DFT results

According to r2SCAN+rVV10, CrTi2S6 in C2/m (at 600 K) has a third-order anharmonic force in classically sampled thermal configurations as a percent of the harmonic force of 25, a four-phonon scattering as a percentage of all scattering of heat-carrying phonons of 9 and an off-diagonal contribution to lattice thermal conductivity in percent of 6.

At the HSE06 + spin-orbit coupling level, electrons in CdZnTe2 in P-4m2 shows a thermopower S with 1e+18 carriers/cm³ at 900 K of -362 μV K⁻¹, a thermopower S with 1e+19 carriers/cm³ at 900 K of -180 μV K⁻¹ and a thermopower S with 1e+20 carriers/cm³ at 900 K of -78 μV K⁻¹.

According to r²SCAN, AgGaAl4S8 in P-42m (at a temperature of 600 K) has a median free path of the heat carriers of 5.7 nm, a median group velocity vg of the heat carriers of 2.1 km s⁻¹ and a median relaxation time of heat-carrying phonons of 2.8 ps.

According to r²SCAN, Cu7Ag in Pmmm has an energy below which phonons contribute half of the electrical resistivity at 77 K of 16 meV.

According to r²SCAN, RbSbO2 in C2/c has a centroid of the Rb-projected phonon DOS of 82 cm^-1, a centroid of the Sb-projected phonon DOS of 161 cm^-1 and a centroid of the O-projected phonon DOS of 381 cm^-1.

At the r²SCAN level, ferroelectric RbH2PO4 (at a temperature of 300 K) shows a median free path of the heat carriers of 8.7 nm, a median group velocity vg of the heat carriers of 2.2 km s⁻¹ and a median relaxation time of heat-carrying phonons of 3.4 ps.

According to r2SCAN and r2SCAN+rVV10, AgAlP2Se6 in C2 has a maximum polar-mode LO frequency ωLO of 481 cm^-1.

At the r²SCAN level, STAS (Sr3Al3TaSi2O14) (at a temperature of 300 K) shows a median free path of the heat carriers of 20 nm, a median group velocity vg of the heat carriers of 2.8 km s⁻¹ and a median relaxation time of heat-carrying phonons of 6.5 ps.

At the r²SCAN level, Li7NbO6 in R3 shows an elastic modulus c15 of 12.2 GPa.

According to r²SCAN, FeCoAl12 in Amm2 has a vib. free energy (50 K) of 47 meV/atom, a vib. free energy (100 K) of 45 meV/atom, a vib. free energy (200 K) of 34 meV/atom, a vib. free energy (298 K) of 14 meV/atom, a vib. free energy (600 K) of -89 meV/atom and a vib. free energy (1000 K) of -283 meV/atom.

At the r²SCAN level, Nb5Si3 in I4/mcm shows a shortest Si–Si distance of 2.40 angstrom and a nearest-neighbour Nb–Si distance of 2.59 angstrom.

According to r2SCAN+U, Mn4Nb2O9 in P-3c1 (at a temperature of 300 K) has an a-axis lattice thermal conductivity of 3.8 W m⁻¹ K⁻¹, a phonon thermal conductivity along b of 3.8 W m⁻¹ K⁻¹ and a κL along c of 4.6 W m⁻¹ K⁻¹.

At the r2SCAN+rVV10 and r2SCAN level, Ag2CdGeTe2Se2 in C2 (remark: signs depend on the cell's orientation) shows a piezoelectric stress coefficient e14 of -0.10 C/m², a piezoelectric stress coefficient e16 of 0.17 C/m², a piezoelectric stress coefficient e21 of 0.18 C/m², a piezoelectric stress coefficient e22 of 0.06 C/m², a piezoelectric stress coefficient e23 of -0.15 C/m² and a piezoelectric stress coefficient e25 of -0.07 C/m².

According to HSE, Ba3Ir2H12 in P-3m1 has an ε_inf of 3.79, an optical index n of 1.95, a birefringence Δn of 0.019, a sub-bandgap reflectance of 0.103 and an αel of 26.6 Å³ per formula unit.

At the r2SCAN+rVV10 and r2SCAN level, CsHgBr3 in P3121 shows a centre wavenumber of the strongest Raman band of 141 cm^-1, an area % of the strongest Raman peak of 68, a scattering efficiency per unit path length and solid angle of the strongest Raman peak of 5000 ×10⁻⁹ per cm per sr, a combined scattering efficiency of all Raman-active modes of 7400 ×10⁻⁹ per cm per sr and a directionally averaged high-frequency permittivity of 3.99.

According to r²SCAN, SrCuO2(O2) in P-1 has a magnetic moment of 0.00 μB per atom.